First-principles data

r²SCAN with HSE06 band edges gives crystalline MoTiC2 on amorphous Al2O3 with 7 O/nm² between them (remark: a learned potential made the glass; doubtful) a hole barrier of 3.367 eV.
r²SCAN+rVV10 with HSE06 band edges gives RbNdS2(10-14) on top of arsenic triselenide (010) (remark: 4f levels left out) a valence offset (film less substrate) of 0.17 eV and a conduction offset (film less substrate) of 1.28 eV.
r²SCAN+rVV10 predicts that the ditungsten boride (101)/cadmium telluride (110) interface (remark: this method failed a lab check: work of separation) has a work of separation of 1.72 J/m².
r2SCAN gives amorphous hafnium silicate covered by crystalline PtW (remark: a learned potential made the glass) a work function of the parted electrode of 5.018 eV and a unrelaxed work of separation of 1.784 J/m².
r²SCAN+rVV10 predicts that the CsHgF3(100)/lutetium nitride (100) interface has a work of separation of 2.60 J/m², a shortest distance across of 2.17 Å and an interface dipole of 1.10 eV.
r²SCAN with HSE06 band edges predicts that N-terminated diamond(111) with a TiCu2Al overlayer (remark: this method failed its lab check) has an electron barrier of 3.27 eV and a hole barrier of 2.03 eV.
r²SCAN+rVV10 with HSE06 band edges predicts that P63/mmc Cd(0001) on F-43m YPtSb(110) (remark: this method failed a lab check: a barrier's change between two metals on one substrate) has an electron barrier of 0.72 eV and a hole barrier of -0.07 eV.
r²SCAN+rVV10 gives a CuAu(101) coating on β-silicon nitride-structured silicon nitride (10−10) (remark: this method failed its lab check) a work of separation of 1.55 J/m², a work of adhesion (at most twice the metal's surface energy) of 1.55 J/m² and a contact angle of 84 degrees.
r²SCAN+rVV10 predicts that I4/m Nb5Te4(110) on I-42d AgGaTe2(110) has a shortest distance across of 2.77 Å and an interface dipole of -1.09 eV.
r2SCAN gives interstitial H at the Si0.5Ge0.5/Si(111) interface (1.95 x 10^14 cm^-2) (remark: the alloy is an ordered stand-in) an energy relative to the main interface site (as an interstitial, in the interior of Si) of -0.01 eV, an energy relative to the main interface site (as an interstitial, in the interface) of 0.00 eV and an energy relative to the main interface site (as an interstitial, in the interior of Si0.5Ge0.5) of 0.02 eV.
r²SCAN+rVV10 with HSE06 band edges gives Mo0.5W0.5Te2/tungsten disulfide bilayer (remark: this method failed a lab check: barrier for holes) a hole barrier from the lower sheet into the upper of -0.910 eV.
r²SCAN+rVV10 with HSE06 band edges predicts that silver(111) on gold(III) oxide (010) (remark: this method failed a lab check: a barrier's change between two metals on one substrate) has an electron barrier of 1.46 eV and a hole barrier of 1.04 eV.
r2SCAN predicts that hydrogen interstitial at the NiGe(212)/Ge(001) interface (0.78 x 10^14 cm^-2) (remark: the contact is strongly strained; an idealized interface; this method failed its lab check) has a segregation energy (from the interior of Ge) of -1.42 eV and a segregation energy (from the interior of NiGe) of -0.56 eV.
r²SCAN+rVV10 predicts that the molybdenum monocarbide (10-10)/lanthanum yttrium oxide (100) interface has a shortest distance across of 1.41 Å and an interface dipole of 2.25 eV.
HSE06+SOC predicts that the SiGe (Ge fraction 0.5)/SiGe (Ge fraction 0.1875) heterojunction (substrate: Ge(001)) has an electron barrier from the first layer into the second of -0.293 eV, a hole barrier from the first layer into the second of 0.138 eV, a calculated first layer's gap of 0.668 eV and a calculated second layer's gap of 0.513 eV.
r²SCAN+rVV10 with HSE06 band edges gives cubic carbon(100) on top of AgYTe2(001) a valence offset (film less substrate) of -0.56 eV and a conduction offset (film less substrate) of 3.30 eV.
r²SCAN+rVV10 predicts that the Fe3Al2Si4(010)/zirconium digermanide (010) interface has a work of separation of 3.08 J/m², a shortest distance across of 2.38 Å and a contact potential of 0.27 eV.
r²SCAN+rVV10 gives zirconium nitride chloride/germanium selenide bilayer (remark: unreliable, as it has next to no gap) a binding energy of 14.29 meV/Å², a spacing of 3.356 Å and an interface dipole of -0.104 eV.
r2SCAN predicts that largely disordered AlNi on amorphous ZrO2 with 7 O/nm² between them (remark: a learned potential made the glass; this method failed its lab check) has an effective work function of 3.828 eV.
r²SCAN+rVV10 predicts that Pm-3m CoAl(110) on P63/mmc InGaO3(11-20) has a shortest distance across of 1.82 Å and an interface dipole of 0.81 eV.
r²SCAN+rVV10 with HSE06 band edges predicts that a Cu3Au(111) coating on baddeleyite-structured hafnium oxide (001) has an electron barrier of 1.89 eV.
r²SCAN+rVV10 gives the platinum(111)/hexagonal boron nitride (0001) interface (remark: this method failed a lab check: work of separation) a work of separation of 0.59 J/m².
HSE06+SOC predicts that the InGaN (In fraction 0.0625)/InGaN (In fraction 0.25) heterojunction (substrate: In0.0625Ga0.9375N(0001)) (remark: this method failed a lab check: barrier for holes) has a hole barrier from the first layer into the second of -0.183 eV.
r2SCAN gives AlGaSb2(001) with a HfGe overlayer an interface energy of 0.87 J/m².